Simulation summary

Au2MnBa (P4/mmm, #123), -0.5% isotropic strain within the (110) plane by SevenNet-0 (machine-learned potential) => energy relative to the unstrained structure 0.226 meV/atom, average in-plane stress (tensile positive) -0.299 GPa
WLa2MgO6 (R-3, #148), +2.4% isotropic strain within the (11-20) plane by PET-OMat-S (machine-learned potential) => energy relative to the unstrained structure 0.497 meV/atom, average in-plane stress (tensile positive) 2.235 GPa
perovskite barium zirconium trisulfide, +2% isotropic strain within the (100) plane by r2SCAN => energy relative to the unstrained structure 5.120 meV/atom, average in-plane stress (tensile positive) 1.652 GPa
TiSiO4 (titanium orthosilicate) (Pmma, #51), +0.75% isotropic strain within the (001) plane by PET-OMat-S (machine-learned potential) => energy relative to the unstrained structure 0.642 meV/atom, average in-plane stress (tensile positive) 0.659 GPa
cubic Laves phase LuAl2 (Fd-3m), +0.75% biaxial strain in the (001) plane by PET-MAD-S 1.6 (machine-learned potential) => energy relative to the unstrained structure 1.199 meV/atom, average in-plane stress (tensile positive) 1.380 GPa
NiPtCoFe (Pmmm, #47), +1.6% strain applied along the [001] axis by PET-OMat-S (machine-learned potential) => energy relative to the unstrained structure 1.969 meV/atom, longitudinal stress in uniaxial tension (+) or compression (−) 3.199 GPa
Ga2B3P5 (Imm2, #44), +2.4% strain applied along the [001] axis by PBEsol => energy relative to the unstrained structure 5.304 meV/atom, longitudinal stress in uniaxial tension (+) or compression (−) 4.917 GPa
SnTi2Sr3O9 (P4/mmm, #123), -1.6% strain applied along the [001] axis by MACE-MPA-0 (machine-learned potential) => energy relative to the unstrained structure 2.815 meV/atom, longitudinal stress in uniaxial tension (+) or compression (−) -4.511 GPa
SnHfZn2O6 (R3, #146), +0.5% strain applied along the [11-20] axis by PBEsol => energy relative to the unstrained structure 0.173 meV/atom, longitudinal stress in uniaxial tension (+) or compression (−) 1.112 GPa
Cd6S3SeTe2 (P3m1, #156), +4.5% isotropic strain within the (0001) plane by Stillinger-Weber (force field) => energy relative to the unstrained structure 34.50 meV/atom, average in-plane stress (tensile positive) 4.226 GPa
AlLuSc2O6 (P-6m2, #187), uniaxially strained by +3% along [0001], zero transverse strain by PBEsol => energy relative to the unstrained structure 7.693 meV/atom, longitudinal stress in uniaxial tension (+) or compression (−) 7.216 GPa
ordered Hf0.5Ti0.5SnS4 (C2/m, #12), shear strain of +3% between the [100] and [010] directions by PBE => energy relative to the unstrained structure 1.747 meV/atom, τ 0.802 GPa
ordered Hf0.5Ti0.5S2 (I-4m2, #119), (100) biaxial strain, ε∥ = +1.5%, ε⊥ = 0 by PET-OMat-S (machine-learned potential) => energy relative to the unstrained structure 3.992 meV/atom, average in-plane stress (tensile positive) 1.861 GPa
ordered Ga1.5Al0.5O3 (Cm, #8), -1% strain applied along the [010] axis by PBEsol => energy relative to the unstrained structure 1.014 meV/atom, longitudinal stress in uniaxial tension (+) or compression (−) -2.945 GPa
ordered Hg0.5Zn0.5Se (R3m, #160), +2% isotropic strain within the (0001) plane by optB86b-vdW => energy relative to the unstrained structure 5.094 meV/atom, average in-plane stress (tensile positive) 1.596 GPa
SnSiGeO6 (P1, #1), -4.5% isotropic strain within the (001) plane by PBE => energy relative to the unstrained structure 11.49 meV/atom, average in-plane stress (tensile positive) -2.834 GPa
ordered Cd0.5Zn0.5O (P3m1, #156), (0001) biaxial strain, ε∥ = -1.5%, ε⊥ = 0 by PBE+D3(BJ) => energy relative to the unstrained structure 5.272 meV/atom, average in-plane stress (tensile positive) -3.521 GPa
ordered In0.5Ga0.5Se0.5Te0.5 (R3m, #160), (0001) biaxial strain, ε∥ = -3%, ε⊥ = 0 by PBE+D3(BJ) => energy relative to the unstrained structure 14.91 meV/atom, average in-plane stress (tensile positive) -2.810 GPa
AlPO4 (I-4), -2.25% biaxial strain in the (001) plane, other dimensions held by r2SCAN => energy relative to the unstrained structure 2.015 meV/atom, average in-plane stress (tensile positive) -0.967 GPa
ordered In0.5Ga0.5N (P3m1, #156), -1.2% strain applied along the [1-100] axis by PBE => energy relative to the unstrained structure 1.211 meV/atom, longitudinal stress in uniaxial tension (+) or compression (−) -2.229 GPa
Sc2GaAl3N6 (Cm), +1% uniaxial strain along [001] by SevenNet-l3i5 (machine-learned potential) => energy relative to the unstrained structure 0.709 meV/atom, longitudinal stress in uniaxial tension (+) or compression (−) 1.885 GPa
ordered SnGe0.5Si1.5N4 (Pm, #6), -3% isotropic strain within the (001) plane by SevenNet-l3i5 (machine-learned potential) => energy relative to the unstrained structure 20.78 meV/atom, average in-plane stress (tensile positive) -8.729 GPa
AlBN2 (P3m1, #156), -2% isotropic strain within the (0001) plane by PET-MAD-S 1.6 (machine-learned potential) => energy relative to the unstrained structure 12.76 meV/atom, average in-plane stress (tensile positive) -12.98 GPa
CuMgP (Pnma, #62), (100) biaxial strain, ε∥ = +2%, ε⊥ = 0 by SevenNet-l3i5 (machine-learned potential) => energy relative to the unstrained structure 8.420 meV/atom, average in-plane stress (tensile positive) 4.279 GPa